Calculated properties

Formula & Space group & Method & Bulk modulus [GPa] \\
\hline
Ba4CoO6 & R-3c & r2SCAN+rVV10 & 90 \\